DFT results

crystal	symmetry	method	magnetization M [μB per atom]
SrNiYTaO6	F-43m	B3LYP	0.2